Formula	System	Method	ΔHf of the defect at EF = E_VBM + Eg/2 in its most favorable growth limit [eV]	Formation energy of interstitial Ag at mid-gap, referenced to elemental Ag [eV]
chalcopyrite ZnSiN2	Ag at an interstitial site (Ag_i)	the study of a defect (r2SCAN, against HSE06's band edges)	6.26	6.26